Simulation summary

Within r²SCAN, of the electrons alone, at long wavelengths, AgSbP2S6 [R-3, #148] is found to have a refr. index of 2.619 and a birefringence of 0.829.